We ran LDA (VWN) on SnCaO2 (Pmmn, #59) and found that its me* is 0.43 m_e. We ran mBJ on Pb2Sn6Se7S (Cm) (+2% biaxial strain in the (010) plane) and found that its me* is 0.23 m_e.